formula	space group	theory	remark	K0 [GPa]
Ag2CuTaTe4	P-42m, tetragonal	PET-OMAD-S (machine-learned potential)	-	22
MgIrGa	I4mm, tetragonal	DFT-PBEsol	-	119
MgPd2Ga	Cmcm	PET-OMat-S (machine-learned potential)	-	115
Ti2SiGe	Pmmm, orthorhombic	DFT-HSE06	-	126
Rb2PdF3Br	Amm2, orthorhombic	SevenNet-0 (machine-learned potential)	-	17
ZrNbRu	I4mm, tetragonal	DFT-HSE06	-	193
LaScP2	R-3m, rhombohedral	DFT-PBEsol	-	88
CsCaCO3F	P-6m2, hexagonal	DFT-PBEsol	-	53
VMnGa	I4mm	DFT (LDA)	-	219
LaLiSTe	R-3m, rhombohedral	DFT-PBEsol	-	45
Ti2InB6	R-3m	DFT-HSE06	-	228
Ta3NbW4	P4/mmm	DFT-HSE06	-	259
Cd2Hg3Te5	R3m, rhombohedral	PET-MAD-S 1.6+D3(BJ) (machine-learned potential)	-	41
monoclinic AlNbO4	-	DFT-r2SCAN	-	194
Ba2TiMnO6	Fm-3m	PET-OMat-S (machine-learned potential)	not the ground state	145
Mg2Zn3Se3TeS	Cm	MACE-MPA-0+D3(BJ) (machine-learned potential)	-	55
Sr2ThCu2S5	C2/m	SG4	-	55
Ga2Al2As3Sb	Fmm2, orthorhombic	DFT-PBEsol	-	65
NbOFBr2	C2, monoclinic	SevenNet-l3i5+D3(BJ) (machine-learned potential)	-	16
SrMgS2O8	R-3, rhombohedral	HISS	-	59
SrAs2Se2S2	P1, triclinic	DFT-PBEsol	-	21
Cs2SCl4Br2	I4/mmm, tetragonal	PET-MAD-S 1.6 (machine-learned potential)	-	11
NbTiGe	P-62m, hexagonal	MACE-MPA-0 (machine-learned potential)	-	184
Ta5NbC4	P4/m	DFT-PBEsol	-	299
Sr2Fe3O5	Cmmm, orthorhombic	PET-OMat-S (machine-learned potential)	-	89
NaTlI2	R3m, rhombohedral	PET-MAD-S 1.6 (machine-learned potential)	-	15
Cu4Ni2Sn3Sb3	R32, rhombohedral	DFT-HSE06	-	95
ZnSiN2	R-3m	DFT-PBEsol	-	251
Zn5S2Te3	I-4m2	PET-OMAD-S (machine-learned potential)	-	57
BaEu4Cd	P4/mmm, tetragonal	PET-OMat-S (machine-learned potential)	-	13
Y4Ga2Al	R-3m, rhombohedral	SevenNet-0 (machine-learned potential)	-	54
Li2BaCaSb2	P-3m1	DFT-PBEsol	-	37